Within r2SCAN+rVV10, a vacuum-separated HfO<sub>2</sub> (101) slab containing 8 cation planes and constructed from the non-centrosymmetric orthorhombic structure (space group Pca2_1) (polar along c, each face carrying 1 × 2 Cl in place of 1 O per 36 Å²) (remark: not checked against measurements; it may have no barrier to the lower form; only metastable) is found to have a mean bond length of Cl bound to 1 cation at the polarization's positive face of 2.36 Å, an average Bader charge of Cl with 1 cation neighbour(s) at the positive polar face of -0.63 e, a mean bond distance from Cl to its 2 nearest-neighbor cations at the surface the polarization points toward of 2.61 Å, a mean Bader charge of 2-coordinate chlorine at the positively polarised face of -0.68 e, a mean bond distance from O to its 2 nearest-neighbor cations at the surface the polarization points toward of 1.95 Å and a mean Bader charge of 2-coordinate oxygen at the positively polarised face of -1.20 e.